Computed values

As diffusion along Si³⁺–O–Ge (Ge on a Si⁴⁺ site) at the Si(001)/SiO2 interface (model B, across bridge 10, Si–O–Si bond angle 138°) by HSE06 -> energy change in the hop -1.02 eV, migration barrier 0.286 eV
nitrogen diffusion via O-Si⁴⁺-O around site 2 in amorphous SiO2 model A (Si-O-Si bond angles of 119° and 171°) by r2SCAN (VASP, on a learned potential's structure) -> energy change in the hop -0.0465 eV, migration barrier 2.49 eV
Ge hopping along O-Ge(for Si⁴⁺)-O in amorphous SiO2, model E (around 32: Si-O-Si 120° and 133°) at +1.5% strain by PET-MAD (a learned potential) -> energy change in the hop 0.340 eV, migration barrier 0.635 eV
O migration along the Si⁰–Si²⁺–O path at the Si(001)/SiO2 interface under +5.6% strain (model B, entry 33, Si–Si bond length 2.37 Å, Si–O–Si bond angle 143°) by PET-MAD (a learned potential) -> energy change in the hop 5.12 eV, migration barrier 5.12 eV
Si jump along the Si(IV)–O–Si(IV) linkage in the amorphous SiO2 network (model G, crossing no. 42, Si–O–Si angle of 152°) by PET-MAD (a learned potential) -> energy change in the hop 0.374 eV, migration barrier 0.991 eV
Pt hopping along Si⁴⁺-O-Si⁴⁺ in amorphous SiO2, model A (across 4: Si-O-Si 124°) at +5.0% strain by PET-MAD (a learned potential) -> energy change in the hop 0.575 eV, migration barrier 0.72 eV
O hopping along Si⁴⁺-CH2(for O)-Ge(for Si⁴⁺) in amorphous SiO2, model B (across 1: Si-O-Si 114°) at -2.1% strain by PET-MAD (a learned potential) -> energy change in the hop 1.02 eV, migration barrier 3.19 eV
P hopping along Si²⁺-S(for O)-Si⁴⁺ at a Si(001)/SiO2 interface, model B (across 29: Si-O-Si 160°) with charge +1 by r2SCAN (VASP, on a learned potential's structure) -> energy change in the hop -0.409 eV, migration barrier 0.252 eV
Rb migration along the NH–Si⁴⁺–O path (NH replacing O) in amorphous SiO2 (model A, around site 116, Si–O–Si angles of 154° and 141°) by r2SCAN (CP2K, on a learned potential's structure) -> energy change in the hop 0.723 eV, migration barrier 2.91 eV
Si(001)/SiO2 interface model A with Ge migrating along NH-Si(IV)-O around site 25 (NH substituted for one O, Si-O-Si angles 148° and 114°) by PET-MAD (a learned potential) -> energy change in the hop -0.885 eV, migration barrier 2.02 eV
C jump along the O-Si⁴⁺-O unit at site 8, with Si-O-Si angles of 129° and 153°, in model A of the Si(110)/SiO2 interface strained by +4.6% by r2SCAN (VASP, relaxed, test path: True) -> energy change in the hop -0.544 eV, migration barrier 2.02 eV
Li hopping along O-Si⁴⁺-N(for O) in amorphous SiO2, model E (around 20: Si-O-Si 120° and 127°) by PET-MAD (a learned potential) -> energy change in the hop -0.596 eV, migration barrier 0.164 eV
O hopping along Ga(for Si⁰)-Si²⁺-CH2(for O) at a Si(111)/SiO2 interface, model C (entry 45: Si-Si 2.42 Å, Si-O-Si 139°) with charge -1 by r2SCAN (VASP, relaxed) -> energy change in the hop 1.69 eV, migration barrier 4.32 eV
interfacial O diffusion step in Si(110)/SiO2 model D (route O–Si⁴⁺–SiH2, SiH2-for-O substitution, around #16, θ(Si–O–Si) = 129° and 152°) by PET-MAD (a learned potential) -> energy change in the hop -5.28 eV, migration barrier 0.482 eV
S hopping along Si²⁺-O-Si⁴⁺ at a Si(001)/SiO2 interface, model B (across 21: Si-O-Si 150°) at +5.0% strain by PET-MAD (a learned potential) -> energy change in the hop 0.290 eV, migration barrier 1.04 eV
C hopping along NH(for O)-Si⁴⁺-NH(for O) at a Si(001)/SiO2 interface, model A (around 4: Si-O-Si 126° and 162°) at -3.0% strain by r2SCAN (VASP, on a learned potential's structure) -> energy change in the hop 1.97 eV, migration barrier 3.64 eV
N hopping along Ge(for Si²⁺)-B(for O)-Si⁴⁺ at a Si(001)/SiO2 interface, model B (across 26: Si-O-Si 153°) at +7.7% strain by HSE06 -> energy change in the hop -0.748 eV, migration barrier 2.18 eV
H hopping along Si³⁺-Si³⁺-CH2(for O) at a Si(110)/SiO2 interface, model H (entry 10: Si-Si 2.32 Å, Si-O-Si 122°) by r2SCAN (CP2K, on a learned potential's structure) -> energy change in the hop 0.165 eV, migration barrier 1.68 eV
O–Si(IV)–O hop of copper in the +1 charge state around site 1 in model B of amorphous SiO2 (∠Si–O–Si = 117° and 130°) by PET-MAD (a learned potential) -> energy change in the hop -0.492 eV, migration barrier 0.244 eV
germanium jump along the O–C–O linkage, where carbon substitutes for Si⁴⁺, around site 12 (Si–O–Si bond angles 131° and 129°) in Si(110)–SiO2 interface model A strained by +4.0% by r2SCAN (VASP, on a learned potential's structure) -> energy change in the hop 0.0592 eV, migration barrier 2.77 eV
Si³⁺–Si³⁺–O jump of As in model B of the SiO2/Si(001) interface (entry 3, 2.26 Å Si–Si bond, 128° Si–O–Si angle) by PET-MAD (a learned potential) -> energy change in the hop -0.956 eV, migration barrier 0.0774 eV
Si hopping along Si⁴⁺-NH(for O)-Si⁴⁺ in amorphous SiO2, model G (across 21: Si-O-Si 130°) by HSE06 -> energy change in the hop -0.813 eV, migration barrier 0.878 eV
oxygen jump along the CH2-Si⁴⁺-CH2 linkage in model A of the interface between (001) silicon and SiO2, strained by +7.0% (each CH2 in place of oxygen, around site 10, Si-O-Si bond angles of 134° and 118°) by PET-MAD (a learned potential) -> energy change in the hop -0.411 eV, migration barrier 3.92 eV
Te hopping along Si²⁺-Si³⁺-O at a Si(001)/SiO2 interface, model B (entry 15: Si-Si 2.32 Å, Si-O-Si 138°) at -1.5% strain with charge +1 by PET-MAD (a learned potential) -> energy change in the hop 1.42 eV, migration barrier 3.55 eV
Zn migration along Si⁴⁺-O-Si⁴⁺ in amorphous SiO2 (model B, across site 33, Si-O-Si angle 140°) under +10.0% strain by PET-MAD (a learned potential) -> energy change in the hop -0.0331 eV, migration barrier 2.99 eV
N migration along Si¹⁺–B_O–As (As on the Si³⁺ site) at the Si(001)/SiO2 interface under +8.5% strain (model B, across site 31, ∠Si–O–Si = 167°) by PET-MAD (a learned potential) -> energy change in the hop -0.193 eV, migration barrier 1.95 eV
antimony diffusion via Si⁰–Si²⁺–O in Si(111)/SiO2 interface model A (entry 20, d(Si–Si) = 2.39 Å, ∠Si–O–Si = 135°) by PET-MAD (a learned potential) -> energy change in the hop -1.07 eV, migration barrier 0.423 eV
Ga hopping along Si³⁺-Si³⁺-O at a Si(001)/SiO2 interface, model B (entry 1: Si-Si 2.26 Å, Si-O-Si 123°) by HSE06 (VASP, on relaxed structures, force limit: 0.02, mesh: 4) -> energy change in the hop 1.30 eV, migration barrier 1.32 eV
aluminum diffusion via O-Si⁴⁺-O around site 76 in amorphous SiO2 model A (Si-O-Si bond angles of 137° and 158°) by r2SCAN (VASP, on a learned potential's structure) -> energy change in the hop 1.45 eV, migration barrier 1.45 eV
Ge hopping along Si¹⁺-NH(for O)-C(for Si²⁺) at a Si(110)/SiO2 interface, model A (across 10: Si-O-Si 139°) by PET-MAD (a learned potential) -> energy change in the hop -0.358 eV, migration barrier 1.19 eV
O hopping along O-Si⁴⁺-NH(for O) in amorphous SiO2, model E (around 31: Si-O-Si 120° and 120°) by PET-MAD (a learned potential) -> energy change in the hop -1.31 eV, migration barrier 1.81 eV
single Tl jump along O-Si-O (central Si in the +4 oxidation state) at the SiO2-on-Si(001) interface (model A, site no. 33, Si-O-Si bond angles 171° and 154°) by PET-MAD (a learned potential) -> energy change in the hop -1.16 eV, migration barrier 0.277 eV